gaseous TaO(OH)(OtBu)2, name: bis(tert-butoxo)(hydroxo)oxotantalum by ωB97M-V//ωB97X-D3(BJ) (remark: the ion is at best metastable) → C(2p) character of the attached electron's orbital after anion fragmentation 70 %, H(1s) character of the attached electron's orbital after anion fragmentation 26 %, RMS orbital radius r_rms of the additional electron in the fragmented negative ion 1.6 angstrom